| Crystal | Symmetry | Case | Theory | Remark | Result | experiment |
|---|---|---|---|---|---|---|
| RhPdYGe2 | I-4m2 | - | PET-OMat-S (machine-learned potential) | - | E_form -0.82 eV atom⁻¹ | - |
| LaYO3 | P21/m | - | DFT (PBEsol) | - | average Y-site bond length (5 nearest neighbors) 2.270 Å | - |
| Zn2Mg4GeO8 | I4/mmm | - | rigid-ion Morse (force field) | - | atomic volume 10.0 Å³/atom | - |
| CuSc2La | P4mm | - | DFT (PBEsol) | without LO-TO splitting | highest phonon wavenumber at q = 0 (without LO–TO splitting) 196 cm⁻¹ | - |
| HfMnRu2 | P4/mmm | on the lattice of NbMnRu2 | AM05 | - | DOS within ~0.2 eV of EF 0.529 states/eV per atom; mean carrier speed at the Fermi energy 4.307 10⁵ m/s; spin polarisation near the Fermi level 52.28 %; highest spin magnetic moment among all atomic sites 3.102 μB | - |
| In3AlSb2As2 | R3m | - | optB88-vdW | - | DOS within ~0.2 eV of EF 0.041 states/eV per atom | - |
| Zn2RuSc2 | I4/mmm | - | DFT (PBEsol) | - | shear modulus (VRH average) 56.93 GPa; E_VRH 144.8 GPa; stiffness matrix element C11 199.1 GPa; stiffness matrix element C12 58.63 GPa; stiffness matrix element C13 78.20 GPa; stiffness matrix element C33 132.1 GPa | - |
| TaSe2H | R3m | - | r2SCAN+D3(BJ) | - | atomic volume 16.8 Å³/atom | - |
| HgMg2O3 | P-6m2 | - | M11 | - | computed band-gap energy 5.93 eV | - |
| ordered Sr0.25Ca0.75S | P4/mmm | -0.75% uniaxial strain along [110] | DD-r2SCANH | - | computed direct gap Eg,dir 4.168 eV | - |
| CdSe | Pmmn | - | M06-SX | - | computed direct gap Eg,dir 1.680 eV | CdSe (P63mc): band gap = 1.73 eV (bulk) |
| CdSr2I6 | P-31m | - | r2SCAN+D3(BJ) | - | lowest zone-center optical phonon frequency (negative if imaginary) 15.28 cm⁻¹ | - |
| ordered In0.25Al0.75As0.75Sb0.25 | P3m1 | - | DFT-LDA | - | computed band-gap energy 0.41 eV | - |
| AlAgMg2Se4 | I-42m | - | DFT (PBEsol) | - | atomic volume 25.1 Å³/atom | - |
| Zr2TiCo6Sn3 | Immm | - | r2SCAN+rVV10 | - | computed band-gap energy 0.00 eV | - |
| ordered Sc3Al0.5Ga0.5N | Fm-3m | - | PET-OMat-S (machine-learned potential) | - | shear modulus (VRH average) 87.60 GPa; E_VRH 207.0 GPa; highest zone-center phonon frequency of the computed cell 507.5 cm⁻¹; enthalpy of mixing ΔH_mix from the Pm-3m end members Sc3GaN and Sc3AlN 0.478 meV per atom; Poisson's ratio from the Hill-averaged bulk and shear moduli 0.181; polycrystalline longitudinal sound velocity 7.665 km s⁻¹ | - |
| hexagonal GaN | - | +1.5% shear strain between [0001] and [1-100] | r2SCAN meta-GGA | - | computed band-gap energy 2.27 eV | unstrained GaN (hexagonal, P63mc): band gap = 3.4 eV |
| NaLiMgS2 | P3m1 | - | MS1 | doubtful | harmonic mean of the directional hole effective masses 1.138 m_e | - |
| SnZnAsSb | R3m | - | DFT (PBEsol) | - | E_form -0.05 eV atom⁻¹ | - |
| Ag3Mg2Ba | P6/mmm | - | optB86b-vdW | - | DOS within ~0.4 eV of EF 0.495 states/eV per atom | - |
| Pd4Mo | R-3m | on the lattice of Ta4Mo | r2SCAN meta-GGA | - | DOS within ~0.2 eV of EF 0.859 states/eV per atom; direction-averaged ωp 2.948 eV; intraband plasma energy for polarisation parallel to the basal plane 3.124 eV; unscreened plasma frequency along c 2.561 eV; ρ0λ averaged over transport directions 18.20 10⁻¹⁶ Ω m²; (ρλ)_ab 16.11 10⁻¹⁶ Ω m² | - |
| Cd5Mg2STe6 | R3m | -1.2% biaxial strain in the (0001) plane | r2SCAN meta-GGA | without LO-TO splitting | highest phonon wavenumber at q = 0 (without LO–TO splitting) 363 cm⁻¹ | - |
| stannite CdCu2GeTe4 | - | - | PET-OMat-S+D3(BJ) (machine-learned potential) | - | lowest zone-center optical phonon frequency (negative if imaginary) 31.13 cm⁻¹ | - |
| Y3Al4Ge2 | P-62m | - | LAK | - | atomic volume 20.6 Å³/atom | - |